First-principles data

We ran DFT-r2SCAN on ScNiPdSn (F-43m, cubic) and found that its average Sc Bader charge is 1.57 e, its average Ni Bader charge is -0.59 e, its average Pd Bader charge is -1.00 e and its average Sn Bader charge is 0.02 e. We ran DFT-r2SCAN on Ta2Ga2Al (C2/c, monoclinic) and found that its average Ta Bader charge is 0.61 e, its average Ga Bader charge is -1.09 e and its average Al Bader charge is 0.95 e.